Crystal; Space group; Case; Method; Density of states within about 0.2 eV of the Fermi energy [states/eV per atom]
SSnTe; C2/m; -1.6% (100) biaxial strain; SCAN+rVV10; 0.181
Rh5W3; Amm2; -; optB88-vdW; 0.801
CdLa2Si2; Immm; -; MS0; 0.845
Ag4BaGe2Si2Sr; Amm2; -; DFT (PBEsol); 0.344